DFT results

Task: estimate the GGA-PBEsol result for CO2 (P43212).
Answer: shear modulus (Hill average) 137.8 GPa, Young's modulus (Hill average) 306.4 GPa, elastic constant C11 344.3 GPa, elastic constant C12 24.30 GPa and elastic constant C13 61.91 GPa
When CO2 (solid, Pa-3) is measured, the Young's modulus is 13.12 GPa (80 K).

Q: What does r²SCAN+D3(BJ) give for PoGa2Se4 (I4/m)?
A: The lowest optical phonon at the zone centre (negative if imaginary) is 81.06 cm⁻¹, the mean electronic relative permittivity is 8.614, the long-wavelength refractive index (mean over directions) is 2.935 and the birefringence (extraordinary less ordinary index) is -0.406.

Q: What does GGA-PBEsol give for Nb3Mo3Al2C4 (P3m1) (remark: without LO-TO splitting)?
A: The highest zone-center phonon frequency is 662 cm-1.

Task: estimate the PET-OMAD-S (machine-learned potential) result for Al$_{3}$Pt$_{4}$Sn$_{5}$ (P-43m).
Answer: volume 20.1 Å³/atom